Within PBEsol, AgMnInTe₃ in P1, #1 is found to have a Debye temperature ΘD from the average sound velocity of 156.2 K.